Calculated properties

1. Sn2SSe3, sheet: PBE m_h* (harmonic average over directions) 0.359 mₑ
2. Cs2Ge2Br3I3 in Cm, (001) biaxial strain, ε_∥ = -3.6%, ε_⊥ = 0: GLLB-SC calculated smallest valence-to-conduction band gap at the same k-point 0.391 eV
3. InGa2N3 in C222_1: GFN1-xTB (tight binding) total energy with respect to the I-4m2-ordered phase -13.55 meV per atom
4. Cs2PdF4 in I4/mmm, on the lattice of Cs2CuF4: LDA DOS within ~0.2 eV of E_F 0.249 states/eV per atom
5. Be2SnSiN4 in I-4: HSE06@PBE calculated E_gap 4.5 eV
6. In3Na5O4 in Pm: PBE calculated smallest valence-to-conduction band gap at the same k-point 1.097 eV
7. TiSnO4 in Pnc2: PBE cell volume per atom 12 Å³/atom
8. CuPbF6 in P-1, +0.75% shear strain between [001] and [100]: HSEsol largest atomic spin magnetic moment 0.849 μ_B